First-principles data

When the gas-phase dissociative ionization e⁻ + Ru(allyl)2(CO) → Ru(allyl)(CO)⁺ + allyl + 2 e⁻ is calculated with ωB97M-V//ωB97X-D3(BJ) (remark: not checked against measurements), the thermodynamic energy threshold E$_{thr}$ at 0 K is 9.75 eV.
We ran DD-PBE0 on HSE06 geometries on a substitutional Zr impurity at the Hf site in monoclinic hafnia (No. 14) (charge -1, spin 1/2, about C1 symmetry, nucleus: Hf with 7 O at 2.07 to 2.25 Å, 3.32 Å from the atom with the most spin) (remark: hardly checked against measurements for such a metal; the orbital term is left out, and may be large; the isotropic part lacks core polarization) and found that its Hf-177 isotropic HFCC is -10.8 MHz and its b(¹⁷⁷Hf) in A∥ = a + 2b is 2.96 MHz.
When W(110) with adsorbed HCl and no other surface species or termination layer (coverage 0.88 per nm², reacted: split into Cl (on W) and H (on W), 1 Cl-H bond opened) is calculated with RPBE (remark: the same calculation in r2SCAN+rVV10 missed its lab check; other products may be lower), the reactive adsorption energy from the gas (negative if exothermic) is -2.15 eV.
We ran a collision-limit estimate on ωB97M-V//PBE0-D3(BJ) on the gas-phase reaction [Zr(OEt)4]2 → 2 Zr(OEt)4 (remark: not checked against measurements) and found that its maximum possible log10 k∞ at 200 °C, k∞ in s⁻¹ is 4.3, its maximum possible log10 k∞ at 300 °C, k∞ in s⁻¹ is 7.3 and its maximum possible log10 k∞ at 400 °C, k∞ in s⁻¹ is 9.3.
When an O atom (neighbours Ga at 1.84 Å (which has 4 O), Zn at 1.88 Å (3 O), Ga at 1.98 Å (3 O); 3.1 Å from the defect) at an O vacancy (charge 0; the missing O was bonded to 1 Ga and 2 Zn; nearest metals Ga at 1.5 Å, Zn at 1.7 Å, Zn at 2.8 Å, In at 3.1 Å and Ga at 3.6 Å) in amorphous InGaZnO4 of low density (4.75 g/cm³) is calculated with HSE06 ΔSCF on r2SCAN geometries (remark: not checked against measurements; a learned potential made the glass), the O 1s core-level shift (CLS) from the mean O binding energy in the pristine film is 0.67 eV.
When an O atom (bonded to 2 Ga and 1 Zn; 3.90 Å from the defect) at an O vacancy (charge 0; the missing O was bonded to 2 Ga and 1 Zn; nearest metals Ga at 1.3 Å, Ga at 1.7 Å, Zn at 2.3 Å, Ga at 3.1 Å and Zn at 3.1 Å) in amorphous oxide with a metal composition of In:Ga:Zn = 1:3:6 is calculated with LAK on r2SCAN geometries (remark: such values missed their lab check; a learned potential made the glass), the nuclear quadrupole coupling constant C_Q of ¹⁷O is 5.34 MHz.
When the gas-phase dissociation tBuOH → tBu + OH (parent molecule: tert-butanol) is calculated with B2GP-PLYP-D3(BJ)//ωB97X-D3(BJ) (remark: not checked against measurements), the ΔE$_{diss}$(0 K) is 3.94 eV.
We ran r2SCAN+rVV10 on SiH3(NMe2) adsorbed on TiN(111), with a full layer of O in the places of the next N, and H on one O in three (intact molecule, surface coverage 1.08 nm^-2) (remark: an idealized termination) and found that its surface distortion energy is 0.24 eV, its deformation energy of the adsorbate is 0.08 eV, its interaction energy of the deformed adsorbate and surface is -1.26 eV and its nonlocal dispersion contribution to the adsorption energy is -0.38 eV.
When an N atom (in C6H18HfN3; bonded to 2 C and Hf; one of 2 alike) of the adsorbed product of the step Hf(NMe2)4 → Hf(NMe2)3* + NMe2* on bare h-La$_2$O$_3$(0001) (adsorption density 0.83 nm⁻²) is calculated with r2SCAN on r2SCAN+rVV10 geometries (remark: the product may have lower forms; a little less sure, as it converged slowly), the N Bader charge (core-hole state, incl. hole charge) is -1.20 e and the number of electrons gained by the adsorbate on core-hole formation from Bader analysis, which overestimates the charge transfer is 0.19.
When the Pt_Co defect at a site 1.9 Å under the (0001) surface of ferromagnetically ordered Co is calculated with rev-vdW-DF2 (remark: this method missed its lab check on pure metals), the Pt-for-Co substitutional energy E$_{subst}$ (reference states: pure solid Pt, pure ferromagnetic solid Co) is 0.07 eV and the segregation energy relative to the equivalent site 4.0 Å below the surface (negative if this site is favored) is 0.15 eV.
We ran optB88-vdW//r2SCAN+rVV10 on the reaction Ru(tmm)(CO)3 → Ru(tmm)(CO)2* + CO (Ru(tmm)(CO)3 = tricarbonyl(trimethylenemethane)ruthenium) at a full inhibitor layer of (dimethylamino)trimethylsilane (bound by SiMe3(NMe2) + H* → SiC3H9* + C2H7N; 2.7 per nm²), less one molecule per cell, on amorphous WO3 with 4.1 OH per nm² (a model of tungsten's native oxide) (1.46 nm² cell) (remark: not checked against measurements; an unconfirmed saddle; one patch of a glass that a learned potential made) and found that its E$_{TS}$ − E(separated reactants) is 0.70 eV, its reaction barrier from the adsorbed state is 1.64 eV and its change in transition-state energy due to the inhibitor (inhibited − uninhibited, most favorable site on each) is -0.04 eV.
When a surface Ni atom (bonded to 3 Si, and to O of the adsorbate; level with the adsorbate-free surface's top heavy atom; one of 2 alike) beside reacted O3 (split into O (on Si) and 2 × O (on Ni and Si)) on bare, unpassivated NiSi(010) (space group No. 62, Pnma setting, b shortest) (adsorption density 0.89 nm⁻²) is calculated with r2SCAN on r2SCAN+rVV10 geometries (remark: the thin slab distorts; the surface is metastable, as it has a lower form; other products may be lower), the atoms-in-molecules (AIM) charge on Ni in the ground state is -0.28 e, the Ni Bader charge (core-hole state, incl. hole charge) is 0.09 e and the max–min spread in initial-state Ni 2p3/2 chemical shifts among like atoms is 0.06 eV.